Calculations on Zr<sub>3</sub>Ir<sub>2</sub>CuGa<sub>2</sub>Al (space group Amm2, no. 38) with r2SCAN yield an average volume of zirconium atoms by Bader partitioning of 13.4 Å^3, an average volume of iridium atoms by Bader partitioning of 25.5 Å^3, an average volume of copper atoms by Bader partitioning of 18.4 Å^3, an average volume of gallium atoms by Bader partitioning of 16.6 Å^3 and an average volume of aluminum atoms by Bader partitioning of 9.6 Å^3.
With r2SCAN, we obtain for K<sub>4</sub>AgF<sub>5</sub> (space group I4/m, no. 87) an average volume of potassium atoms by Bader partitioning of 18.9 Å^3, an average volume of silver atoms by Bader partitioning of 21.2 Å^3 and an average volume of fluorine atoms by Bader partitioning of 16.4 Å^3.
With r²SCAN+U, we obtain for K<sub>3</sub>Cr<sub>3</sub>TiO<sub>8</sub> (space group R-3m, no. 166) an average volume of potassium atoms by Bader partitioning of 16.7 Å^3, an average volume of chromium atoms by Bader partitioning of 8.0 Å^3, an average volume of titanium atoms by Bader partitioning of 6.8 Å^3 and an average volume of oxygen atoms by Bader partitioning of 13.4 Å^3.
Calculations on Ba2Pt4InSn3 (space group P-4m2) with r2SCAN yield an average volume of barium atoms by Bader partitioning of 25.4 Å^3, an average volume of platinum atoms by Bader partitioning of 27.1 Å^3, an average volume of indium atoms by Bader partitioning of 20.1 Å^3 and an average volume of tin atoms by Bader partitioning of 21.2 Å^3.
With r2SCAN, we obtain for Mg<sub>3</sub>ZrZn<sub>4</sub> (space group P4/mmm, no. 123) an average volume of magnesium atoms by Bader partitioning of 6.3 Å^3, an average volume of zirconium atoms by Bader partitioning of 17.3 Å^3 and an average volume of zinc atoms by Bader partitioning of 25.7 Å^3.
Calculations on SrLa<sub>3</sub>Co<sub>8</sub>P<sub>8</sub> (space group P4/mmm, no. 123) with r2SCAN yield an average volume of strontium atoms by Bader partitioning of 17.9 Å^3, an average volume of lanthanum atoms by Bader partitioning of 20.9 Å^3, an average volume of cobalt atoms by Bader partitioning of 11.5 Å^3 and an average volume of phosphorus atoms by Bader partitioning of 18.6 Å^3.
With r2SCAN, we obtain for Zr<sub>3</sub>Ti<sub>2</sub>Ir<sub>3</sub> (space group P6<sub>3</sub>/mcm, no. 193) an average volume of zirconium atoms by Bader partitioning of 15.5 Å^3, an average volume of titanium atoms by Bader partitioning of 9.9 Å^3 and an average volume of iridium atoms by Bader partitioning of 25.4 Å^3.
With r²SCAN+rVV10, we obtain for GaAlSe3 (space group Cc) an average volume of gallium atoms by Bader partitioning of 14.6 Å^3, an average volume of aluminum atoms by Bader partitioning of 6.4 Å^3 and an average volume of selenium atoms by Bader partitioning of 34.1 Å^3.
Calculations on Cu3Au2Zn4 (space group C2/m) with r2SCAN yield an average volume of copper atoms by Bader partitioning of 12.3 Å^3, an average volume of gold atoms by Bader partitioning of 19.7 Å^3 and an average volume of zinc atoms by Bader partitioning of 12.0 Å^3.
With r2SCAN, we obtain for gallium phosphate (space group I-4, no. 82) an average volume of gallium atoms by Bader partitioning of 8.8 Å^3, an average volume of phosphorus atoms by Bader partitioning of 2.8 Å^3 and an average volume of oxygen atoms by Bader partitioning of 18.3 Å^3.
Calculations on Y3Si2 (space group Immm) with r2SCAN yield an average volume of yttrium atoms by Bader partitioning of 19.4 Å^3 and an average volume of silicon atoms by Bader partitioning of 30.9 Å^3.
Calculations on Pb<sub>2</sub>CdO<sub>2</sub>IBr (space group Cm, no. 8) with r²SCAN+rVV10 yield an average volume of lead atoms by Bader partitioning of 24.9 Å^3, an average volume of cadmium atoms by Bader partitioning of 16.3 Å^3, an average volume of oxygen atoms by Bader partitioning of 14.0 Å^3, an average volume of iodine atoms by Bader partitioning of 40.8 Å^3 and an average volume of bromine atoms by Bader partitioning of 34.6 Å^3.
Calculations on MnNbMoO<sub>6</sub> (space group P4<sub>2</sub>nm, no. 102) with r²SCAN+U yield an average volume of manganese atoms by Bader partitioning of 9.4 Å^3, an average volume of niobium atoms by Bader partitioning of 9.1 Å^3, an average volume of molybdenum atoms by Bader partitioning of 9.5 Å^3 and an average volume of oxygen atoms by Bader partitioning of 12.7 Å^3.
With r²SCAN+U+rVV10, we obtain for Cs<sub>2</sub>LiTiCl<sub>6</sub> (space group Immm, no. 71) an average volume of cesium atoms by Bader partitioning of 33.9 Å^3, an average volume of lithium atoms by Bader partitioning of 3.9 Å^3, an average volume of titanium atoms by Bader partitioning of 9.5 Å^3 and an average volume of chlorine atoms by Bader partitioning of 29.5 Å^3.
With r2SCAN, we obtain for Ag<sub>3</sub>SbO<sub>4</sub> (space group P4<sub>1</sub>22, no. 91) an average volume of silver atoms by Bader partitioning of 18.2 Å^3, an average volume of antimony atoms by Bader partitioning of 9.2 Å^3 and an average volume of oxygen atoms by Bader partitioning of 12.0 Å^3.
With r²SCAN+U, we obtain for Sr<sub>2</sub>FeHfO<sub>6</sub> (space group P4/mmm, no. 123) an average volume of strontium atoms by Bader partitioning of 16.2 Å^3, an average volume of iron atoms by Bader partitioning of 7.0 Å^3, an average volume of hafnium atoms by Bader partitioning of 9.3 Å^3 and an average volume of oxygen atoms by Bader partitioning of 13.2 Å^3.
With r2SCAN, we obtain for CaLa2Au (space group Cmcm) an average volume of calcium atoms by Bader partitioning of 19.1 Å^3, an average volume of lanthanum atoms by Bader partitioning of 35.7 Å^3 and an average volume of gold atoms by Bader partitioning of 40.7 Å^3.
With r²SCAN+rVV10, we obtain for Sr<sub>3</sub>Sn<sub>2</sub>As<sub>4</sub> (space group P2<sub>1</sub>/c, no. 14) an average volume of strontium atoms by Bader partitioning of 20.5 Å^3, an average volume of tin atoms by Bader partitioning of 24.7 Å^3 and an average volume of arsenic atoms by Bader partitioning of 38.6 Å^3.
With r2SCAN, we obtain for Ca2Au6Ge (space group P-3m1) an average volume of calcium atoms by Bader partitioning of 13.3 Å^3, an average volume of gold atoms by Bader partitioning of 23.7 Å^3 and an average volume of germanium atoms by Bader partitioning of 15.6 Å^3.
Calculations on Fe<sub>2</sub>Ga<sub>2</sub>S<sub>5</sub> (space group P6<sub>3</sub>/mmc, no. 194) with r²SCAN+rVV10 yield an average volume of iron atoms by Bader partitioning of 10.3 Å^3.
With r2SCAN, we obtain for Ba5Ag (space group P4/mmm) an average volume of barium atoms by Bader partitioning of 56.6 Å^3 and an average volume of silver atoms by Bader partitioning of 46.2 Å^3.
With r2SCAN, we obtain for Hf3PdAl3Ge2 (space group P-62m) an average volume of hafnium atoms by Bader partitioning of 15.3 Å^3, an average volume of palladium atoms by Bader partitioning of 28.1 Å^3, an average volume of aluminum atoms by Bader partitioning of 9.4 Å^3 and an average volume of germanium atoms by Bader partitioning of 25.8 Å^3.
With r2SCAN, we obtain for Au<sub>8</sub>SnSb<sub>2</sub> (space group P-1, no. 2) an average volume of gold atoms by Bader partitioning of 21.1 Å^3, an average volume of tin atoms by Bader partitioning of 18.2 Å^3 and an average volume of antimony atoms by Bader partitioning of 21.3 Å^3.
With r2SCAN, we obtain for Mn<sub>2</sub>RhN (space group R-3m, no. 166) an average volume of manganese atoms by Bader partitioning of 9.4 Å^3, an average volume of rhodium atoms by Bader partitioning of 17.6 Å^3 and an average volume of nitrogen atoms by Bader partitioning of 9.9 Å^3.
Calculations on Fr<sub>2</sub>GeTe<sub>3</sub>O<sub>12</sub> (space group R-3m, no. 166) with r2SCAN yield an average volume of francium atoms by Bader partitioning of 34.4 Å^3, an average volume of germanium atoms by Bader partitioning of 6.0 Å^3, an average volume of tellurium atoms by Bader partitioning of 8.4 Å^3 and an average volume of oxygen atoms by Bader partitioning of 13.1 Å^3.
Calculations on Mg<sub>3</sub>Rh<sub>2</sub>Ga (space group Fd-3m, no. 227) with r2SCAN yield an average volume of magnesium atoms by Bader partitioning of 7.1 Å^3, an average volume of rhodium atoms by Bader partitioning of 32.1 Å^3 and an average volume of gallium atoms by Bader partitioning of 14.5 Å^3.
Calculations on YScIn (space group P63/mmc) with r2SCAN yield an average volume of yttrium atoms by Bader partitioning of 19.7 Å^3, an average volume of scandium atoms by Bader partitioning of 15.3 Å^3 and an average volume of indium atoms by Bader partitioning of 42.2 Å^3.
Calculations on AgIn<sub>7</sub> (space group Fm-3m, no. 225) with r2SCAN yield an average volume of silver atoms by Bader partitioning of 23.5 Å^3 and an average volume of indium atoms by Bader partitioning of 25.2 Å^3.
With r2SCAN, we obtain for SrAg<sub>2</sub>ZnF<sub>8</sub> (space group P-1, no. 2) an average volume of silver atoms by Bader partitioning of 16.0 Å^3, an average volume of strontium atoms by Bader partitioning of 16.8 Å^3, an average volume of zinc atoms by Bader partitioning of 8.9 Å^3 and an average volume of fluorine atoms by Bader partitioning of 13.9 Å^3.
With r²SCAN+U, we obtain for BaNiRuO<sub>6</sub> (space group C2, no. 5) an average volume of barium atoms by Bader partitioning of 25.1 Å^3, an average volume of nickel atoms by Bader partitioning of 7.4 Å^3, an average volume of ruthenium atoms by Bader partitioning of 9.2 Å^3 and an average volume of oxygen atoms by Bader partitioning of 14.3 Å^3.
Calculations on AgGeTe2 (space group Pmn21) with r²SCAN+rVV10 yield an average volume of silver atoms by Bader partitioning of 23.1 Å^3, an average volume of germanium atoms by Bader partitioning of 22.2 Å^3 and an average volume of tellurium atoms by Bader partitioning of 35.7 Å^3.
With r2SCAN, we obtain for Ca2FePdN (space group P4/mmm) an average volume of calcium atoms by Bader partitioning of 13.2 Å^3, an average volume of iron atoms by Bader partitioning of 17.6 Å^3, an average volume of palladium atoms by Bader partitioning of 32.2 Å^3 and an average volume of nitrogen atoms by Bader partitioning of 14.4 Å^3.